Computed values

| compound | symmetry | system | method | remark | result |
|---|---|---|---|---|---|
| Ta5TiFe2 | P-4m2 | - | r²SCAN | - | calculated density 13.96 g/cm3; average nearest-neighbor distance 2.575 angstrom; lattice parameter along the a axis 5.044 angstrom; c 4.975 angstrom; mean nearest-neighbour (NN) distance of tantalum for a coordination number of 14 2.917 angstrom; mean nearest-neighbour (NN) distance of titanium for a coordination number of 14 2.921 angstrom |
| La2O3(0001) | R-3c | t_film = 10.3 Å | optB86b-vdW | doubtful: it includes the strain energy of another functional's geometry | surface energy γ 1.2 J m-2 |
| güggenite (MgCu2O3) | - | Ag on the Cu site, 1 out of 16 | r2SCAN+rVV10 | - | DOS near EF (about ±0.4 eV) 0.333 states/eV per atom |
| Ta3Fe | Pm-3n | Ti on the Ta site, 1 out of 24 | GAM | - | DOS near EF (about ±0.4 eV) 0.834 states/eV per atom |
| KPbF2Br | C2/c | Rb on the K site, 1 out of 6 | HSE06 | - | substitutional energy 0.1 eV |
| Hf3Te2 | I4/mmm | Pb on the Hf site (13-fold site), 1 out of 15 | r2SCAN+D3(BJ) | - | DOS near EF (about ±0.4 eV) 0.502 states/eV per atom |
| CoSn4(100) | P4/nbm | t_film = 12.4 Å | r²SCAN | - | average nearest-neighbor distance 2.540 angstrom; z_max − z_min of the slab's atomic positions 11.73 angstrom; smallest interatomic separation 2.463 angstrom |
| Ga2AsSb | Pmn2_1 | Sn on the Ga site (next to 1 As and 3 Sb), 1 out of 16 | r²SCAN | - | lattice parameter along the a axis 4.210 angstrom; b-axis length 8.430 angstrom; c 5.920 angstrom; ⟨dNN⟩ (dopant site, 4-fold coordination) 2.766 angstrom; change in cell volume per atom 2.337 % |